Calculated properties

monoclinic BaBiO3 (C2/m), (010) in-plane biaxial strain of -1.2% by PBEsol => D(E) averaged from about 0.2 eV below to about 0.2 eV above EF 0.037 states/eV per atom, energy relative to the unstrained structure 3.577 meV atom⁻¹, average in-plane stress (tensile positive) -2.734 GPa